With r2SCAN, we obtain for Ta₂CoB₂ (space group Immm) a formation energy of -0.7 eV/atom.
Calculations on Y3Rh8Cu (space group R3m) with r2SCAN yield a formation energy of -0.5 eV/atom.
Calculations on HfRuAl3 (space group Pm-3m) with r2SCAN yield a formation energy of -0.6 eV/atom.
With r2SCAN, we obtain for VAl₅ (space group P6₃22) a formation energy of -0.2 eV/atom.
Calculations on Ti₃Al₂Sn (space group Cmmm) with r2SCAN yield a formation energy of -0.4 eV/atom.
With r2SCAN+rVV10, we obtain for Hg₂NbBr₅ (space group I4mm) a formation energy of -0.7 eV/atom.
Calculations on Fe₄Pd₅ (space group I4/mmm) with r2SCAN yield a formation energy of -0.1 eV/atom.
With r2SCAN, we obtain for Ce₅Rh₄ (space group Pnma) a formation energy of -0.7 eV/atom.
With r2SCAN, we obtain for Pd₆Cu₂Sb (space group C2/m) a formation energy of -0.2 eV/atom.
Calculations on BaGd₂Si₃O₁₀ (space group P2₁/m) with r2SCAN yield a formation energy of -3.4 eV/atom.
Calculations on GaBi (space group P2₁/m) with r2SCAN+rVV10 yield a formation energy of 0.1 eV/atom.
Calculations on SrAgGe2O6 (space group C2/c) with r2SCAN yield a formation energy of -1.7 eV/atom.
Calculations on BaPbTeO6 (space group P312) with r2SCAN yield a formation energy of -1.6 eV/atom.
Calculations on Sc₃ZrO (space group Cm) with r2SCAN yield a formation energy of -1.3 eV/atom.
With r2SCAN, we obtain for MgRhOsO₆ (space group P4₂nm) a formation energy of -1.5 eV/atom.
With r2SCAN, we obtain for MnCo2Zn (space group P4/mmm) a formation energy of 0.0 eV/atom.
With r2SCAN+rVV10, we obtain for Tl₂LaYS₄ (space group P2/m) a formation energy of -1.7 eV/atom.
With r2SCAN+U, we obtain for Co₂P₃O₁₀ (space group P2₁/m) a formation energy of -2.1 eV/atom.
With r2SCAN, we obtain for CaAg₂MgCl₆ (space group R3) a formation energy of -1.7 eV/atom.
Calculations on TbNi10Si2 (space group P4/nmm) with r2SCAN yield a formation energy of -0.4 eV/atom.
Calculations on Ir₂HfAl (space group P4/mmm) with r2SCAN yield a formation energy of -1.0 eV/atom.
With r2SCAN, we obtain for NiIrCu (space group Cmcm) a formation energy of 0.1 eV/atom.
With r2SCAN, we obtain for Rh₂HfGa (space group I4/mmm) a formation energy of -1.0 eV/atom.
Calculations on BaCuPuO₅ (space group C2/c) with r2SCAN+U yield a formation energy of -2.3 eV/atom.